DFT results

rhombohedral CdMnSe₂ (#166) / AM05 / density of states within about 0.2 eV of the Fermi energy: 0.539 states/eV per atom / Fermi velocity averaged over the Fermi surface: 3.945 10⁵ m/s / spin polarisation near the Fermi level: -26.06 % / maximum local spin moment: 2.563 μ_B
GaNb₂C MAX phase (#194) / DFT (PBEsol) / density of states within about 0.2 eV of the Fermi energy: 0.428 states/eV per atom
orthorhombic ordered YNi₂Sn₀.₅Si₁.₅ (#38) / DFT (PBEsol) / density of states within about 0.2 eV of the Fermi energy: 0.628 states/eV per atom / polycrystalline shear modulus in the Voigt-Reuss-Hill approximation: 55.11 GPa / modulus of elasticity (Hill average): 145.5 GPa / Poisson's ratio (Voigt–Reuss–Hill average): 0.320 / aggregate compressional wave velocity VP: 5.649 km s⁻¹ / shear sound speed (polycrystalline): 2.907 km s⁻¹
cubic SnIrHf (#216) / r2SCAN meta-GGA / density of states within about 0.2 eV of the Fermi energy: 1.210 states/eV per atom / Fermi velocity averaged over the Fermi surface: 2.835 10⁵ m/s / direction-averaged ωp: 3.985 eV / direction-averaged ρλ: 11.34 10⁻¹⁶ Ω m²
rhombohedral Sn₂Pd₃Ag₂ (#160) / WC / density of states within about 0.2 eV of the Fermi energy: 0.315 states/eV per atom
tetragonal GaCdZr₄ (#97), uniaxially strained by -2% along [110] / r2SCAN meta-GGA / density of states within about 0.2 eV of the Fermi energy: 1.152 states/eV per atom / total energy per atom referenced to zero strain: 2.270 meV per atom / uniaxial tensile stress (negative in compression): -1.383 GPa
tetragonal PdPt (#141) / r2SCAN meta-GGA / density of states within about 0.2 eV of the Fermi energy: 1.856 states/eV per atom / Fermi velocity averaged over the Fermi surface: 2.884 10⁵ m/s / direction-averaged ωp: 6.347 eV / ħω_p,ab: 6.706 eV / free-carrier plasma energy in the c direction: 5.559 eV / direction-averaged ρλ: 4.962 10⁻¹⁶ Ω m²
rhombohedral Ni₂Co₂Ru (#166), (0001) plane strained biaxially by -0.8% / DFT (PBEsol) / density of states within about 0.2 eV of the Fermi energy: 1.202 states/eV per atom / spin polarisation near the Fermi level: -35.96 % / maximum local spin moment: 1.679 μ_B / total energy per atom referenced to zero strain: 2.391 meV per atom / mean in-plane normal stress in the tension-positive convention: -4.539 GPa
SrSe4 (Cmmm) / DFT-LDA / density of states within about 0.2 eV of the Fermi energy: 0.519 states/eV per atom
trigonal Sn₂Hf₂O (#164) / DFT-LDA / density of states within about 0.2 eV of the Fermi energy: 0.476 states/eV per atom
tetragonal ZnPtSi (#129) / HSE06 hybrid DFT / density of states within about 0.2 eV of the Fermi energy: 0.316 states/eV per atom
tetragonal Zn₃AuNi₂ (#123), at the lattice parameters of Ni₂AuCu₃ / optB86b-vdW+SOC (remark: doubtful) / density of states within about 0.2 eV of the Fermi energy: 0.416 states/eV per atom